[GGA-PBEsol] OH-terminated α-cristobalite SiO₂(101) with 4.9 single Si-OH groups per nm², band of the Si-O stretch of OH bonded to Si (mixed with the motion of the slab's own bonds; bend of OH bonded to Si; the higher in wavenumber of 2 such; 6 modes per cell) at the reacting site before the step O-MoOCl3* + NH3 → O-MoOCl2(NH2)* + HCl (earlier: MoOCl4 binds at O-H and loses Cl as HCl), cell area 1.6 nm² (remark: not checked against measurements): infrared intensity (per cell, field normal to the surface) = 570 km/mol